Computed values

Formula & Case & Theory & Remark & Shortest bond from adsorbate C to surface Ru [Å] & Shortest bond from adsorbate O to surface Ru [Å] & C-H bond length within the adsorbate [Å] & C-O bond length within the adsorbate [Å] & O-H bond length within the adsorbate [Å] \\
\hline
CH2OH adsorbed on Ru(10-15) precovered with 8.9 CO per nm² & 1.35 nm² cell & rev-vdW-DF2 & the search may have missed a lower arrangement of the layer & 2.14 & 2.19 & 1.10 & 1.46 & 0.98 \\